r2SCAN gives a single interstitial Mn atom in a-InGaZnO4 (Fermi level at mid-gap) (remark: not checked against measurements; a learned potential made the glass) a lowest-energy charge state of 3 e. HSE06 on r2SCAN geometries gives interstitial C at the 30° Shockley partial in C (Fd-3m) (Burgers vector 1/6⟨112⟩, line along ⟨110⟩, glide plane (111), core structure: glide set, with its core atoms paired along the line, one defect per 10.1 Å of line) (remark: not checked against measurements) a lowest-formation-energy charge state in the dislocation core, E_F at midgap of 0.00 e, a stable q (bulk site, E_F − E_V = E_g/2) of 0.00 e, a (+1/0) transition level above the bulk valence band maximum for the defect at the dislocation core of 0.56 eV, a (0/-1) transition level above the bulk valence band maximum for the defect at the dislocation core of 3.76 eV, a (-1/-2) transition level above the bulk valence band maximum for the defect at the dislocation core of 4.53 eV and a charge transition level ε(+1/0) in the bulk, relative to the VBM of 1.13 eV. DD-PBE0 on r2SCAN geometries gives an extra Ca atom in borosilicate glass with four B to 15 Si (Fermi level at mid-gap) (remark: not checked against measurements; the glass is a bond-switching model) a lowest-energy charge state of 2 e. HSE06 on r2SCAN geometries predicts that W on Si's site at the Si core of the basal 90° Shockley partial in silicon carbide (SiC) (P63mc, hexagonal) (4H polytype, Burgers vector 1/3⟨1-100⟩, line along ⟨11-20⟩, glide plane (0001), core structure: glide set, with the single-period reconstruction, one defect per 12.3 Å of line) (remark: not checked against measurements) has a lowest-formation-energy charge state in the dislocation core, E_F at midgap of 0.00 e, a stable q (bulk site, E_F − E_V = E_g/2) of 1 e, a (+1/0) transition level above the bulk valence band maximum for the defect at the dislocation core of 1.57 eV, a (0/-1) transition level above the bulk valence band maximum for the defect at the dislocation core of 2.10 eV, a charge transition level ε(+2/+1) in the bulk, relative to the VBM of 1.03 eV and a charge transition level ε(+1/0) in the bulk, relative to the VBM of 1.69 eV. r2SCAN gives an extra Sc atom in amorphous sp²-bonded BN (Fermi level at mid-gap) (remark: not checked against measurements; the glass is a bond-switching model; the guest binds to a flaw of the glass in some cells; an electronic state is unsure) a lowest-energy charge state of 1 e. HSE06 on r2SCAN geometries gives As on Ga's site at the perfect screw dislocation in GaAs (F-43m) (Burgers vector 1/2⟨110⟩, line along ⟨110⟩, core structure: glide set, reconstructed with a double period, one defect per 16.0 Å of line) (remark: not checked against measurements) a lowest-formation-energy charge state in the dislocation core, E_F at midgap of 0.00 e, a stable q (bulk site, E_F − E_V = E_g/2) of 1 e, a (+2/+1) transition level above the bulk valence band maximum for the defect at the dislocation core of 0.54 eV, a (+1/0) transition level above the bulk valence band maximum for the defect at the dislocation core of 0.58 eV, a (0/-2) transition level above the bulk valence band maximum for the defect at the dislocation core of 0.91 eV and a charge transition level ε(+2/+1) in the bulk, relative to the VBM of 0.50 eV. r2SCAN gives a single interstitial K atom in a-HfO2 (Fermi level at mid-gap) (remark: not checked against measurements; a learned potential made the glass) a lowest-energy charge state of 1 e. r2SCAN predicts that an added Sn atom in a-Si:H (H content 10 at.%) (Fermi level at mid-gap) (remark: not checked against measurements; a learned potential made the glass; no lower charge was tried) has a lowest-energy charge state of 0.00 e. r2SCAN predicts that interstitial Ga in low-density vitreous SiO2 (Fermi level at mid-gap) (remark: not checked against measurements; the glass is a bond-switching model) has a lowest-energy charge state of 1 e. HSE06 on r2SCAN geometries predicts that an extra Au atom in amorphous HfO2 (Fermi level at mid-gap) (remark: not checked against measurements; a learned potential made the glass) has a lowest-energy charge state of 1 e. HSE06 on r2SCAN geometries predicts that the Ga vacancy at the Ga core of the 30° Shockley partial in GaSb (F-43m) (Burgers vector 1/6⟨112⟩, line along ⟨110⟩, glide plane (111), core structure: glide set, with its core atoms paired along the line, one defect per 17.3 Å of line) (remark: not checked against measurements; an electronic state is unsure) has a lowest-formation-energy charge state in the dislocation core, E_F at midgap of -1 e, a stable q (bulk site, E_F − E_V = E_g/2) of -3 e, a charge transition level ε(0/-1) in the bulk, relative to the VBM of 0.11 eV, a charge transition level ε(-1/-2) in the bulk, relative to the VBM of 0.21 eV and a charge transition level ε(-2/-3) in the bulk, relative to the VBM of 0.38 eV. r2SCAN gives an extra Mg atom in amorphous ZrSiO4 (Fermi level at mid-gap) (remark: not checked against measurements; a learned potential made the glass) a lowest-energy charge state of 2 e. PBEsol on r2SCAN geometries gives an added Ti atom in a-SiCN:H (H content 21 at.%) (Fermi level at mid-gap) (remark: not checked against measurements; the glass is a bond-switching model; no lower charge was tried; the guest binds to a flaw of the glass in some cells) a lowest-energy charge state of 0.00 e. r2SCAN predicts that a single interstitial Rh atom in a-Nb2O5 (Fermi level at mid-gap) (remark: not checked against measurements; a learned potential made the glass) has a lowest-energy charge state of 3 e. HSE06 on r2SCAN geometries predicts that interstitial Al at the perfect screw dislocation in silicon (Si) (Fd-3m, cubic) (Burgers vector 1/2⟨110⟩, line along ⟨110⟩, core structure: glide set, reconstructed with a double period, one defect per 15.4 Å of line) (remark: not checked against measurements) has a lowest-formation-energy charge state in the dislocation core, E_F at midgap of 0.00 e, a stable q (bulk site, E_F − E_V = E_g/2) of 1 e, a (+1/0) transition level above the bulk valence band maximum for the defect at the dislocation core of 0.45 eV, a (0/-1) transition level above the bulk valence band maximum for the defect at the dislocation core of 0.70 eV and a charge transition level ε(+2/+1) in the bulk, relative to the VBM of 0.22 eV. HSE06 on r2SCAN geometries predicts that a single interstitial K atom in a-Y2Si2O7 (Fermi level at mid-gap) (remark: not checked against measurements; a learned potential made the glass) has a lowest-energy charge state of 1 e. PBEsol on r2SCAN geometries predicts that an extra In atom in amorphous HfO2 (Fermi level at mid-gap) (remark: not checked against measurements; a learned potential made the glass) has a lowest-energy charge state of 3 e. HSE06 on r2SCAN geometries gives a single interstitial Mo atom in a-GeSe (Fermi level at mid-gap) (remark: not checked against measurements; a learned potential made the glass; no lower charge was tried) a lowest-energy charge state of 0.00 e. r2SCAN gives an extra Mo atom in amorphous Y2Si2O7 (Fermi level at mid-gap) (remark: not checked against measurements; a learned potential made the glass) a lowest-energy charge state of 2 e. HSE06 on r2SCAN geometries gives an extra W atom in amorphous HfO2 (Fermi level at mid-gap) (remark: not checked against measurements; a learned potential made the glass) a lowest-energy charge state of 5 e. PBEsol on r2SCAN geometries predicts that an extra La atom in amorphous ZrSiO4 (Fermi level at mid-gap) (remark: not checked against measurements; a learned potential made the glass) has a lowest-energy charge state of 3 e. PBEsol on r2SCAN geometries predicts that Si-rich a-SiN:H (13% H) containing one added Co atom (Fermi level at mid-gap) (remark: not checked against measurements; the glass is a bond-switching model; no lower charge was tried; this method may prefer other sites) has a lowest-energy charge state of -1 e. DD-PBE0 on r2SCAN geometries gives an extra Y atom in organosilicate glass (SiCOH) with CH2 as a quarter of its bridges (Fermi level at mid-gap) (remark: not checked against measurements; the glass is a bond-switching model) a lowest-energy charge state of 1 e. r2SCAN+rVV10 on r2SCAN geometries predicts that an interstitial metal atom, W, in a-SiN:H with hydrogen concentration of 20 at.% (Fermi level at mid-gap) (remark: not checked against measurements; the glass is a bond-switching model; no lower charge was tried) has a lowest-energy charge state of 0.00 e. r2SCAN+rVV10 on r2SCAN geometries predicts that a single interstitial Ag atom in a-AlN (Fermi level at mid-gap) (remark: not checked against measurements; a learned potential made the glass) has a lowest-energy charge state of 1 e. r2SCAN+rVV10 on r2SCAN geometries gives a single interstitial Y atom in a-In2O3 (Fermi level at mid-gap) (remark: not checked against measurements; a learned potential made the glass) a lowest-energy charge state of 3 e.